Crystal, Space group, System, Method, D(E) averaged from about 0.4 eV below to about 0.4 eV above EF [states/eV per atom]
orthorhombic ordered Hf0.5Zr0.25Ti0.25N, Pmmm, "chlorine incorporated on the nitrogen sublattice (ClN) (next to 4 Hf and 2 Ti), sublattice concentration 1/16", PBEsol, 0.347